First-principles data

Calculations on Ca5MgTe6 in P31m, trigonal with TASK yield an electron effective mass of 0.57 mₑ. With AM05, we obtain for Cl6RbSbZn in P312, trigonal an electron effective mass of 1.24 mₑ. With PBEsol, we obtain for Ag2S4TiZn in I-4, tetragonal an electron effective mass of 0.78 mₑ. Calculations on aluminium niobate (AlNbO4) in F-43m, cubic with SCAN+rVV10 (remark: doubtful) yield an electron effective mass of 2.25 mₑ. With GLLB-SC, we obtain for C6HfSi2Ti3 in P3m1, trigonal an electron effective mass of 0.92 mₑ. With PBEsol, we obtain for Br6LaRbSn in P312, trigonal (remark: doubtful: two programs disagree under PBEsol) an electron effective mass of 3.91 mₑ. Calculations on F2SeSr2 in I4/mmm, tetragonal with PBEsol yield an electron effective mass of 0.57 mₑ. With LDA, we obtain for Ca4Ga6O13 in I-43m, cubic an electron effective mass of 0.41 mₑ. Calculations on Cd3N4W in I-42m, tetragonal with r2SCAN yield an electron effective mass of 0.70 mₑ. With r2SCAN, we obtain for Br5MoORb2 in I4mm, tetragonal (remark: doubtful) an electron effective mass of 1.66 mₑ. Calculations on GaN6Sc5 in P2/m, monoclinic with PBEsol (remark: doubtful: the gap is so narrow that the bands may be inverted) yield an electron effective mass of 0.20 mₑ. With PBEsol, we obtain for Li4SSe in R-3m an electron effective mass of 0.38 mₑ.